First-principles data

1. C4Hf8N3O (space group R-3m): r2SCAN meta-GGA ε2^inter(3 eV) 3.5, ε2^inter(5 eV) 5.7
2. Ba2FeO6Sb (space group Fm-3m): HSE06 hybrid DFT maximum absolute site-projected moment within Fe spheres 4.07 μB
3. CeMnRbSe3 (space group Cmcm): r²SCAN+rVV10 computed bandgap energy 0.9 eV
4. FeMn3N3 (space group P63/mmc): r²SCAN + spin-orbit coupling magnetocrystalline anisotropy constant -2.76 MJ/m³, magnetocrystalline anisotropy energy -0.35 meV per magnetic atom